First-principles data

Q: What does r2SCAN give for wurtzite-structure AlN with 33.3% of its cation sites occupied by La ((0001) film, -3% biaxial strain, one Al32La16N48 SQS) (remark: not checked against measurements)?
A: The longitudinal sound speed along c at open circuit is 6.31 km/s.

Task: estimate the rev-vdW-DF2 result for H atom transfer from adsorbed AlH(CH3) to the Al-terminated Al3Ta(110) surface, leaving Al(CH3)* (remark: this method puts whole depositions too far uphill).
Answer: reaction energy (each species adsorbed separately) 0.66 eV

Q: What does rev-vdW-DF2 give for cyclohexa-1,3-diene on the Ru(10-15) surface (1.69 nm² cell, chd: 1,3-cyclohexadiene) (remark: at best metastable in rev-vdW-DF2; a forced packing, past saturation)?
A: The work function (4.1 per nm²) is 3.54 eV and the mean Bader charge per adsorbate (4.1 per nm²) is -0.41 e.

Q: What does CCSD(T)//ωB97X-D3(BJ) give for gaseous AlH(iPr) (name: hydrido(isopropyl)aluminium) (remark: not checked against measurements)?
A: The vertical ionization energy is 7.12 eV, the vertical electron affinity is 0.76 eV, the adiabatic electron affinity is 1.12 eV and the anion vertical detachment energy is 1.35 eV.

Q: What does PBEsol + defect scattering theory give for the N(i) defect in W (tungsten) (Im-3m) (remark: spin-orbit coupling would change it)?
A: The residual resistivity in the dilute limit is 7.67 μΩ cm per at.%.

Q: What does ωB97M-V/SMD//B3LYP-D4 give for the aqueous cleavage of the Hf-O bond of Hf(OH)3-OZr(OH)3 (a cluster model of doped or mixed HfO2) by H3PO4 (with 3 extra explicit water molecules and 1 M etchant, route where the new group first attaches to the metal) (remark: this method missed its lab check; rough, as its top isn't a saddle; B3LYP-D4 and ωB97M-V disagree, so the saddle may be misplaced; the metal has fewer neighbors than in many solids, so may react far more easily than its film; the metal may hold too few waters; ωB97M-V's barriers on metals are below measured ones; forms with a further bridge, which can be much lower, were left out)?
A: The Gibbs energy barrier at 25 °C (largest rise from the reactants or any minimum reached first, even off the path) is 90.7 kJ/mol and the log10 of the Eyring rate per bond in s⁻¹ (25 °C, 1 mol/L of etchant) is -3.1.

Task: estimate the LAK on r2SCAN geometries result for an O atom (bonded to 1 In and 3 Zn; 3.42 Å from the defect) at interstitial H (charge -1; as H on metal; nearest metals In at 1.9 Å, In at 2.0 Å, Zn at 3.1 Å, Zn at 3.3 Å and Zn at 3.5 Å) in a-In–Ga–Zn–O with cation ratio In:Ga:Zn = 2:1:2 (remark: such values missed their lab check; a learned potential made the glass; usually not the lowest form at this charge; includes a lasting rearrangement of the glass).
Answer: quadrupole coupling C_Q of ¹⁷O -2.45 MHz

Q: What does B2GP-PLYP-D3(BJ)//ωB97X-D3(BJ) give for the gas-phase dissociative electron attachment e⁻ + HfMeCl → HfMe + Cl⁻ (remark: not checked against measurements)?
A: The thermochemical threshold energy at 0 K is 1.70 eV.

Task: estimate the transition-state theory on r2SCAN+rVV10 result for the reaction O-SiH3* + H2O2 → O-SiH2(OOH)* + H2 (co-reactant's ligand exchange; following O-H* + SiH3(NiPr2) → O-SiH3* + HNiPr2; the grafted Si is bonded to one O of the surface) on α-cristobalite SiO2(101) with 4.9 Q3 silanols (single Si-OH) per nm² (1.63 nm² surface cell) (remark: this method missed its lab check on barriers; a lower path may exist).
Answer: log10 of the rate of crossing the barrier in s⁻¹ (from the gas at 1 Torr, per free site, 100 °C) -5.9, log10 of the rate of crossing the barrier in s⁻¹ (from the gas at 1 Torr, per free site, 200 °C) -4.7, log10 of the rate of crossing the barrier in s⁻¹ (from the gas at 1 Torr, per free site, 300 °C) -4.0, log10 of the rate of crossing the barrier in s⁻¹ (from the gas at 1 Torr, per free site, 400 °C) -3.4, log10 of the rate constant of crossing the barrier in s⁻¹ (from the adsorbed state, 100 °C) -3.4 and log10 of the rate constant of crossing the barrier in s⁻¹ (from the adsorbed state, 200 °C) -0.4

Task: estimate the r2SCAN result for an O atom (bonded to 2 In and 1 Ga; 2.49 Å from the defect) at interstitial H (charge +1; as a hydroxyl; nearest metals Ga at 2.4 Å, In at 2.7 Å, Ga at 2.8 Å, Ga at 3.0 Å and In at 3.2 Å) in amorphous oxide of In and Ga in the atomic ratio 2:1 (remark: such values missed their lab check; a learned potential made the glass).
Answer: quadrupole coupling C_Q of ¹⁷O 5.99 MHz and field-gradient asymmetry η 0.13

Q: What does ωB97X-D3(BJ) give for gaseous AlMe3(NH3) (name: amminetrimethylaluminium)?
A: The Al-C distance (center to ligand) is 1.978 Å, the Al-N distance is 2.081 Å, the C-Al-C angle is 117 degrees and the C-Al-N angle is 100 degrees.

Q: What does r2SCAN+rVV10 give for a surface Si atom (bonded to 3 N, and to Cl of the adsorbate; 0.4 Å below the adsorbate-free surface's top heavy atom; one of 3 alike) beside intact adsorbed BCl3 on bare β-Si3N4 (0001) surface (θ = 0.67 nm⁻²) (remark: the surface is metastable, as it has a lower form; at best metastable, as a reacted form is lower)?
A: The shortest bond length Si-N is 1.60 Å, the longest bond length Si-N is 1.84 Å and the bond length Si-Cl (to the adsorbate) is 2.37 Å.

Task: estimate the RPBE//r2SCAN+rVV10 result for the reaction Cr(hfac)2* + Hhfac(g) → Cr(hfac)3* + H* (on O) at a top Cr atom (originally bonded to 5 O) on pristine Cr2O3(01-12) surface (1.32 nm² surface cell) (remark: not checked against measurements; a state may be metastable; crowded by its periodic images).
Answer: reaction energy of the ligand's uptake 0.83 eV

Task: estimate the r2SCAN+rVV10 result for P42/nmc-phase ZrO2 whose cation sites are 3.12% Ca and whose O sites are 1.56% vacant, the vacancies compensating the dopant (epitaxially strained to the (001) plane of the polar phase at -2% biaxial strain, in its own lowest-energy orientation, single Zr31CaO63 SQS).
Answer: volume per cation site 32.89 Å³ and mean in-plane stress (positive if tensile) -7.3 GPa

Q: What does r2SCAN+rVV10 give for a surface Hf atom (bonded to 3 O and 4 F, and to Cl of the adsorbate; 1.8 Å below the adsorbate-free surface's top heavy atom) beside intact adsorbed HfCl4 on fluorinated m-HfO2(-111) slab with 18.3 F atoms per nm² of surface (θ = 0.76 nm⁻²) (remark: the surface is metastable, as it has a lower form; partly dissociated, with a bond stretched by over 18%; a bond of the surface opens)?
A: The shortest bond length Hf-O is 1.99 Å, the longest bond length Hf-O is 2.13 Å, the shortest bond length Hf-F is 2.18 Å, the longest bond length Hf-F is 2.36 Å and the bond length Hf-Cl (to the adsorbate) is 2.49 Å.

Task: estimate the PBE0-D3(BJ)/SMD//B3LYP-D4 result for Zr–N bond cleavage in Zr(OH)3-NH2 (a cluster model of an oxidized zirconium nitride surface) by H3PO4 in aqueous solution (pathway other than the lowest located, new ligand first coordinates at the metal center, 3 additional waters treated explicitly, 1 molar etchant) (remark: this method missed its lab check; rough, as a constrained structure stands in for a saddle; the metal has fewer neighbors than in many solids, so may react far more easily than its film; the metal may hold too few waters; ωB97M-V's barriers on metals are below measured ones).
Answer: Gibbs energy barrier at 25 °C (largest rise from the reactants or any minimum reached first) 44.1 kJ/mol

Q: What does transition-state theory on rev-vdW-DF2//r2SCAN+rVV10 give for the reaction Ru(tmm)(CO)3 → Ru(tmm)(CO)2* + CO (Ru(tmm)(CO)3 = tricarbonyl(trimethylenemethane)ruthenium) on OH-terminated wz-CoO(0001), 5.7 bridge-bonded OH per nm², a model for cobalt's native oxide (cell footprint 1.40 nm², gas pressure set to 10 Pa) (remark: this method missed its lab check on sticking probabilities; a lower path may exist; this method nearly closes the oxide's gap)?
A: The log10 of the rate constant of the reaction from the adsorbed state in s⁻¹ (250 °C) is -0.1.

Task: estimate the rev-vdW-DF2 result for SiH2Cl2(ads) → SiHCl2(ads) + H(ads) on Si-terminated C54-phase TiSi2(111) (remark: this method missed its lab check; no saddle, as the path falls straight to the products; the top lies below the separated reactants or products).
Answer: energy of the proposed path's top above the adsorbed reactant -0.06 eV and energy of the proposed path's top relative to the gas-phase reactant -0.53 eV

Task: estimate the r2SCAN+rVV10 result for a free-standing (001) slab of tetragonal (P42/nmc) ZrO2 with 6 cation layers (Miller indices referred to a 3.6 × 3.6 × 5.2 Å cell, 4 H2O adsorbed per 26 Å² surface cell on each side) (remark: not checked against measurements).
Answer: energy of the crystal that it was cut from relative to the bulk monoclinic (P21/c) phase 60.9 meV per cation

Q: What does HSE06 on r2SCAN geometries give for an O atom (bonded to 2 In and 1 Zn at 1.90 to 2.12 Å) in a-In–Ga–Zn–O with cation ratio In:Ga:Zn = 1:1:4 (sample 2, generated by quenching, no defect introduced) (remark: such values missed their lab check; a learned potential made the glass)?
A: The quadrupole coupling C_Q of ¹⁷O is 4.62 MHz.

Task: estimate the ωB97M-V/SMD//B3LYP-D4 result for the second intermediate in the aqueous cleavage of the Si-P bond of SiH2(OH)-PH2 (a cluster model of phosphorus-doped silicon) by OH⁻ (3 further explicit waters, etchant at 1 mol/L, associative path; at this point: with the bond broken and a new group on the center).
Answer: intrinsic atomic orbital charge on the central Si 1.37 e and intrinsic atomic orbital charge on the leaving P -0.63 e

Task: estimate the ωB97X-D3(BJ) result for gaseous WF3(NH2)⁺ (doublet, cation of: amidotrifluorotungsten).
Answer: Hirshfeld charge on the W atom 1.14 e, Hirshfeld charge on each F atom -0.11 e, Hirshfeld charge on the amido ligand 0.18 e, Hirshfeld spin population on the W atom 0.80, lowest Hirshfeld spin population on one F atom 0.03 and highest Hirshfeld spin population on one F atom 0.09

Task: estimate the scalar-relativistic Hartree-Fock result for a neutral Zr atom interacting with a neutral Ba atom in vacuum (state: lowest found, energy reference: free atoms) (remark: not checked against measurements).
Answer: interaction energy (1.4 Å apart) 64.71 eV, interaction energy (1.5 Å apart) 44.75 eV, interaction energy (1.6 Å apart) 31.15 eV, interaction energy (1.8 Å apart) 15.25 eV, interaction energy (2 Å apart) 7.430 eV and interaction energy (2.2 Å apart) 3.630 eV

Q: What does ωB97M(2)//PBE0-D3(BJ) give for the gas-phase reaction TaF4(OEt) → TaHF4 + MeCHO (remark: not checked against measurements)?
A: The reaction enthalpy at 298 K is 229.9 kJ/mol.

Task: estimate the r2SCAN result for a Si dangling bond (backed by two O and one Si) near the interface of SiO2 on Si(001) (model 2) (0.9 Å into the amorphous SiO2 from interface 1, total charge +1, reaction: Si-H → bare Si + H in a nearby bond) (remark: one path at one site in one model; only H's modes are counted; the same calculation in HSE06 missed its lab check).
Answer: zero-point correction to the forward barrier (with hydrogen) -0.101 eV, zero-point correction to the forward barrier (with deuterium) -0.072 eV, zero-point correction to the reverse barrier (with hydrogen) -0.095 eV, zero-point correction to the reverse barrier (with deuterium) -0.067 eV, zero-point correction to the reaction energy (with hydrogen) -0.006 eV and zero-point correction to the reaction energy (with deuterium) -0.004 eV

Q: What does r2SCAN-D4//ωB97X-D3(BJ) give for gaseous Si(SiH3)⁻ (triplet, anion of: (silyl)silicon) (remark: the singlet is spin-contaminated, so the true gap is probably about twice this)?
A: The electronic energy of the singlet relative to the triplet is 0.16 eV.

Q: What does HISS give for N on O's site in amorphous In-Ga oxide (In:Ga = 1:2) (at an O site originally bonded to Ga at 1.86 Å, Ga at 1.87 Å, Ga at 2.06 Å, Fermi level at the conduction band minimum, against ½N2 and ½O2) (remark: a learned potential made the glass; not checked against measurements, and a related check on crystals missed; a single hole may be bound too weakly; one site in one model)?
A: The formation energy (charge 0) is 4.74 eV.

Q: What does scalar-relativistic PBE0 give for a neutral Lu atom interacting with a neutral Pt atom in vacuum (state: lowest found, energy reference: free atoms) (remark: not checked against measurements; lacks spin-orbit coupling, which matters here)?
A: The interaction energy (1.8 Å apart) is 0.322 eV and the interaction energy (2 Å apart) is -3.650 eV.

Q: What does HSE06 on r2SCAN geometries give for S on Si's site at the single Shockley stacking fault (4,2) on (0001) in SiC (P63mc) (6H polytype, Zhdanov numbers counted towards the Si face, charge 0) (remark: not checked against measurements; a lower structure may be missing)?
A: The segregation energy (on the site nearest the fault plane, negative if bound) is -0.043 eV.

Task: estimate the r2SCAN-D4//ωB97X-D3(BJ) result for dissociative attachment of an electron to an isolated SnCl2(thf) molecule to give atomic chlorine and a SnCl(thf)⁻ anion made up of loosely bound fragments (thf: tetrahydrofuran) (remark: not checked against measurements).
Answer: thermochemical threshold energy at 0 K 3.08 eV

Task: estimate the r2SCAN+rVV10//rev-vdW-DF2 result for H atom transfer from adsorbed CHCHCHC to the Si-terminated NbSi2(10-12) surface, leaving CCHCHC* (remark: the same calculation in rev-vdW-DF2 missed its lab check).
Answer: activation barrier from the adsorbed reactant 0.95 eV

Q: What does ωB97X-D3(BJ) give for gaseous InMe2(GeH3)⁺ (doublet, cation of: (germyl)dimethylindium)?
A: The In-C distance (center to ligand) is 2.098 Å, the In-Ge distance is 2.897 Å, the C-In-C angle is 162 degrees, the smallest C-In-Ge angle is 98 degrees and the largest C-In-Ge angle is 100 degrees.